Simulation summary

Compound	System	Theory	ΔE_sub [eV]
wolframite-type ScNbO4	Ta dopant on a Nb site (Ta_Nb), 1 in 4	DFT (PBEsol)	-0.65